Q: What does rVV10 give for a 2D sheet of SbSeCl (C2/m, No. 12) (4 layers)?
A: The hole effective mass mh* harmonically averaged over directions is 0.695 m0.

Task: estimate the LAK result for MgZn₂P₂ (P3̄m1, No. 164).
Answer: hole effective mass mh* harmonically averaged over directions 0.355 m0

Task: estimate the PBEsol result for KBiSSe (R3m, No. 160) (remark: doubtful).
Answer: hole effective mass mh* harmonically averaged over directions 1.595 m0

Q: What does r2SCAN+D3(BJ) give for a 2D sheet of ordered GaSe₀.₅S₀.₅ (R3m, No. 160) (4 layers)?
A: The hole effective mass mh* harmonically averaged over directions is 9.329 m0.

Task: estimate the PBEsol result for YFeF₆ (C2/m, No. 12) (remark: doubtful).
Answer: hole effective mass mh* harmonically averaged over directions 2.434 m0

Q: What does r2SCAN+D3(BJ)-ATM give for CuGa2PSeS (C2221)?
A: The hole effective mass mh* harmonically averaged over directions is 0.345 m0 and the enthalpy of mixing ΔH_mix from the I4̄m2 end members CuGa₂PSe₂ and CuGa₂PS₂ is -0.523 meV atom⁻¹.

Task: estimate the HISS+SOC result for La₃AuS₆ (P1̄, No. 2) (remark: doubtful).
Answer: hole effective mass mh* harmonically averaged over directions 0.802 m0

Task: estimate the optB88-vdW result for ordered Ba₁.₅Ca₀.₅ZnNSb (Pm, No. 6).
Answer: hole effective mass mh* harmonically averaged over directions 0.209 m0